Simulation summary

clean W(110), full inhibitor layer of benzotriazole (bound by benzotriazole → C6H5N3*), 2.0 molecules per nm² in a 1.48 nm² surface cell by r2SCAN+rVV10 (remark: sensitive to the site) -> mean C-W bond length to the surface 2.44 Å, mean N-W bond length to the surface 2.15 Å, mean Bader (QTAIM) charge of a molecule's largest adsorbed fragment -2.59 e, change in surface dipole moment per simulation cell from the uninhibited surface (positive when its positive end faces outward) 1.06 e Å